{"compound": "Sc2CrC2", "space_group": "C2/m", "system": "(001) surface, 5.5 Å film", "method": "PBEsol", "surface energy [J/m2]": 1.96}
{"compound": "Ag2Ba", "space_group": "P6/mmm", "system": "(11-20) surface, 14.4 Å thick film", "method": "r²SCAN", "surface energy [J/m2]": 0.66}